Compound	Space group	System	observed	Theory	Remark	Result
Mg24Al15AsN32	P1, triclinic	non-spin-polarized	-	r²SCANh	-	computed band gap 2.73 eV
CuGeAsS	R3m, rhombohedral	-	-	hybrid DFT (HSE06)	-	computed least direct gap 0.34 eV; computed band gap with spin-orbit coupling 0.34 eV; density 4.97 g/cm³; energy above competing phases -32 meV/atom
Zr4N	Cmce, orthorhombic	He_i	-	DFT (r2SCAN)	-	binding energy of one added He atom -2.36 eV; volume that one added He atom takes up 6.3 Å³; change of the cell's net moment with one He atom added 0.00 μB
TlIn9Sn2	P6/mmm, hexagonal	-	-	r²SCAN+rVV10	-	computed band gap 0.00 eV
CuCoO2	P63/mmc	(10-12) surface, no spin	-	r²SCAN+U+rVV10	-	surface energy 2.36 J/m2
P2Te2O9	Cc, monoclinic	-	-	the study of doping limits (r²SCAN, against HSE06's band edges)	-	p-type doping limit above the valence-band top 1.07 eV
rock-salt YN	Fm-3m, cubic	-	-	DFT (r2SCAN)	-	magnetic moment 0.00 μB/atom
In2SnO5	Pnnm, orthorhombic	-	-	hybrid DFT (HSE06)	-	computed least direct gap 2.89 eV; computed band gap with spin-orbit coupling 2.62 eV
alpha-Ti	P63/mmc	(10-11) surface	Ti (P63/mmc): mean surface energy = 1.7 J/m²	r²SCAN+rVV10	-	surface energy 2.33 J/m2
Sr2PdIn6	P-3m1, trigonal	(20-21) facet	-	DFT (r2SCAN)	-	surface energy 0.57 J/m2
ScAlN2	Pmc21	-	-	r²SCAN+rVV10	-	shear modulus 53 GPa; Young's modulus 142 GPa
Ca3PdN	Pm-3m, cubic	-	-	r²SCAN+rVV10	-	density 3.71 g/cm³; energy above competing phases 56 meV/atom; cohesive energy 3.93 eV/atom; states at Fermi level 0.47 per eV per atom
Ho2ZnSb4	P-4m2, tetragonal	-	-	r²SCAN+rVV10	4f moments left out	magnetic moment 0.00 μB/atom
NaPd2S3	P-3m1, trigonal	-	-	DFT (r2SCAN)	-	magnetic moment 0.00 μB/atom
MnGa7Mo8O32	Fmm2	-	-	r²SCAN+U	-	density 5.93 g/cm³; energy above competing phases 32 meV/atom
Pt2Au	P-3m1, trigonal	(0001) facet, sites: 1	-	RPA, on RPBE's structures	-	adsorption energy of H in the RPA -0.48 eV